First-principles data

transition-state theory on ωB97M-V//r2SCAN+rVV10 with a CCSD(T) cluster correction predicts that the reaction O-AlMe(OiPr)* + H2O → O-Al(OH)(OiPr)* + CH4 (co-reactant's ligand exchange; following O-H* + AlMe2(OiPr) → O-AlMe(OiPr)* + CH4; the grafted Al is bonded to one O and one OH of the surface) on α-cristobalite SiO2(101) with 4.9 single silanols per nm² (1.63 nm² cell) (remark: r2SCAN+rVV10 missed its lab check on barriers; a lower path may exist) has a log₁₀ of the first-order rate constant for reaction from the adsorbed state, in s⁻¹, at 300 °C of 2.1 and a log₁₀ of the first-order rate constant for reaction from the adsorbed state, in s⁻¹, at 400 °C of 3.8.

transition-state theory on ωB97M-V//r2SCAN+rVV10 predicts that the reaction Si-H* + AlMe2(OiPr) → Si-AlMe(OiPr)* + CH4 (ligand exchange on a hydrogen-ended surface) on Si0.5Ge0.5(100)-(2×1), with one H on each dimer atom (1.22 nm² cell) (remark: not checked against measurements; one random arrangement of the alloy) has a log₁₀ of the first-order rate constant for reaction from the adsorbed state, in s⁻¹, at 100 °C of -7.5, a log₁₀ of the first-order rate constant for reaction from the adsorbed state, in s⁻¹, at 200 °C of -3.3, a log₁₀ of the first-order rate constant for reaction from the adsorbed state, in s⁻¹, at 300 °C of -0.5 and a log₁₀ of the first-order rate constant for reaction from the adsorbed state, in s⁻¹, at 400 °C of 1.5.

transition-state theory on r2SCAN+rVV10 gives the reaction Ge2H6(g) + H* → GeH3* + GeH4(g) (exchange with a surface group; the molecule's Ge atom gives one of its own H atoms to the leaving group, and takes the surface's) at a surface Si atom on H-terminated Si(001)-(2×1) under −1.5% in-plane strain (surface supercell of 2.29 nm²) (remark: not checked against measurements) a log₁₀ of the first-order rate constant for reaction from the adsorbed state, in s⁻¹, at 800 °C of 5.4.